monoclinic Cu₂Pt₂Zr (#12) by r2SCAN => stiffness coefficient c46 -13.4 GPa
monoclinic Ca₂O₆PtRh (#12) by r2SCAN => stiffness coefficient c46 -5.0 GPa
orthorhombic Al₂RhSr (#63) by r2SCAN => stiffness coefficient c11 146 GPa, stiffness coefficient c12 19.6 GPa, stiffness coefficient c13 55.5 GPa, stiffness coefficient c22 82.4 GPa, stiffness coefficient c23 31.2 GPa, stiffness coefficient c33 122 GPa
triclinic CuNi₂O₂₄P₆Ti₃ (#1) by r2SCAN+U => stiffness coefficient c11 205 GPa, stiffness coefficient c12 115 GPa, stiffness coefficient c13 89.9 GPa, stiffness coefficient c22 201 GPa, stiffness coefficient c23 114 GPa, stiffness coefficient c33 223 GPa
C2H6FeO6 (P21/c) by r2SCAN+U+rVV10 => stiffness coefficient c11 53.0 GPa, stiffness coefficient c12 21.4 GPa, stiffness coefficient c13 25.4 GPa, stiffness coefficient c22 32.3 GPa, stiffness coefficient c23 21.2 GPa, stiffness coefficient c33 40.6 GPa
monoclinic MgO₄₀Ti₂₃ (#8) by r2SCAN+U => stiffness coefficient c44 72.6 GPa, stiffness coefficient c55 55.5 GPa, stiffness coefficient c66 79.1 GPa, stiffness coefficient c15 14.5 GPa, stiffness coefficient c25 -8.6 GPa, stiffness coefficient c35 -17.2 GPa
Li6NBr3 (Ibca) by r2SCAN => stiffness coefficient c44 15.8 GPa, stiffness coefficient c55 17.2 GPa, stiffness coefficient c66 17.2 GPa
monoclinic Ir₃Nb₄Pt (#10) by r2SCAN => stiffness coefficient c46 44.7 GPa
monoclinic barium diselenide (#15) by r2SCAN+rVV10 => stiffness coefficient c11 71.5 GPa, stiffness coefficient c12 23.5 GPa, stiffness coefficient c13 24.7 GPa, stiffness coefficient c22 45.1 GPa, stiffness coefficient c23 29.3 GPa, stiffness coefficient c33 52.9 GPa
monoclinic As₃S₆Sc (#11) by r2SCAN+rVV10 => stiffness coefficient c46 9.4 GPa
Sb2SeS2 (C2/m) by r2SCAN+rVV10 => stiffness coefficient c44 15.3 GPa, stiffness coefficient c55 5.8 GPa, stiffness coefficient c66 17.4 GPa, stiffness coefficient c15 -0.7 GPa, stiffness coefficient c25 6.7 GPa, stiffness coefficient c35 4.9 GPa
tetragonal CuGa₂Hf (#123) by r2SCAN => stiffness coefficient c11 202 GPa, stiffness coefficient c12 95.1 GPa, stiffness coefficient c13 83.5 GPa, stiffness coefficient c33 225 GPa, stiffness coefficient c44 86.2 GPa, stiffness coefficient c66 78.8 GPa
monoclinic Ca₂FeNbO₆ (#14) by r2SCAN+U => stiffness coefficient c11 283 GPa, stiffness coefficient c12 124 GPa, stiffness coefficient c13 109 GPa, stiffness coefficient c22 299 GPa, stiffness coefficient c23 113 GPa, stiffness coefficient c33 299 GPa
HfZr2NiRh2Al3 (Amm2) by r2SCAN => stiffness coefficient c44 71.3 GPa, stiffness coefficient c55 89.5 GPa, stiffness coefficient c66 94.9 GPa
orthorhombic Ba₃SeTe₂ (#71) by r2SCAN+rVV10 => stiffness coefficient c11 60.4 GPa, stiffness coefficient c12 10.1 GPa, stiffness coefficient c13 33.9 GPa, stiffness coefficient c22 82.5 GPa, stiffness coefficient c23 10.0 GPa, stiffness coefficient c33 60.6 GPa
Ag2SiF6 (C2/m) by r2SCAN => stiffness coefficient c46 -1.3 GPa
monoclinic Ag₂In₂Se₃Te (#5) by r2SCAN+rVV10 => stiffness coefficient c11 67.7 GPa, stiffness coefficient c12 45.0 GPa, stiffness coefficient c13 40.0 GPa, stiffness coefficient c22 59.8 GPa, stiffness coefficient c23 46.2 GPa, stiffness coefficient c33 67.6 GPa
tetragonal GeMn₃ by r2SCAN => stiffness coefficient c11 216 GPa, stiffness coefficient c12 110 GPa, stiffness coefficient c13 75.3 GPa, stiffness coefficient c33 167 GPa, stiffness coefficient c44 98.2 GPa, stiffness coefficient c66 136 GPa
Mn3Cr2Ti(PO4)6 (P1) by r2SCAN+U => stiffness coefficient c44 48.4 GPa, stiffness coefficient c55 49.4 GPa, stiffness coefficient c66 57.8 GPa, stiffness coefficient c14 -10.2 GPa, stiffness coefficient c15 -4.9 GPa, stiffness coefficient c16 -11.5 GPa
triclinic K₂B₄O₅(OH)₄·H₂O (#2) by r2SCAN => stiffness coefficient c45 1.8 GPa, stiffness coefficient c46 -4.8 GPa, stiffness coefficient c56 -3.0 GPa
rhombohedral N₈Sc₅Zr₃ (#166) by r2SCAN => stiffness coefficient c11 463 GPa, stiffness coefficient c12 115 GPa, stiffness coefficient c13 117 GPa, stiffness coefficient c33 456 GPa, stiffness coefficient c44 174 GPa, stiffness coefficient c14 -2.2 GPa
monoclinic Ga₃Pd₂Sc₂ (#12) by r2SCAN => stiffness coefficient c11 155 GPa, stiffness coefficient c12 85.9 GPa, stiffness coefficient c13 90.9 GPa, stiffness coefficient c22 200 GPa, stiffness coefficient c23 92.7 GPa, stiffness coefficient c33 170 GPa
tetragonal FeIn₂La₆ (#139) by r2SCAN => stiffness coefficient c11 69.0 GPa, stiffness coefficient c12 19.0 GPa, stiffness coefficient c13 22.3 GPa, stiffness coefficient c33 54.4 GPa, stiffness coefficient c44 22.6 GPa, stiffness coefficient c66 15.0 GPa
Hg3ZrS2Cl6 (P21/c) by r2SCAN+rVV10 => stiffness coefficient c11 38.4 GPa, stiffness coefficient c12 20.3 GPa, stiffness coefficient c13 16.1 GPa, stiffness coefficient c22 39.6 GPa, stiffness coefficient c23 20.0 GPa, stiffness coefficient c33 49.7 GPa